DFT results

## Ga9Al6P3As10Te2 in P1, far pair
PBEsol results
remark: doubtful: the reference from which the result counts may be unsound
pair interaction energy E_int (negative values indicate attraction): 0.020 eV